Simulation summary

the formation of Si* and Me-amd* from SiN(C(CH3)(NCH3))(CH3)* on the (0001) facet of Ru (Me-amd: N,N'-dimethylacetamidinate) was studied in RPBE//rev-vdW-DF2, where its activation energy from the adsorbed reactant equals 0.08 eV. the reaction Rh(CH2CHCHCH2)(Cp)* → Rh(cyclo[CCHCHCHCH])(CH2CHCHCH2)* + H* on Rh(111) was studied in optB88-vdW//rev-vdW-DF2 (remark: the same calculation in rev-vdW-DF2 missed its lab check), where its activation energy from the adsorbed reactant equals 0.58 eV and its transition-state energy relative to the gas-phase reactant equals -2.22 eV. the reaction (CH3)3CNH* → (CH3)3CN* + H* on Mo(110) was studied in rev-vdW-DF2 (remark: this method missed its lab check), where its activation energy from the adsorbed reactant equals 0.32 eV. the reaction IrO3* → IrO2* + O* on Ir(211) was studied in optB88-vdW//rev-vdW-DF2 (remark: the same calculation in rev-vdW-DF2 missed its lab check), where its activation energy from the adsorbed reactant equals 0.35 eV.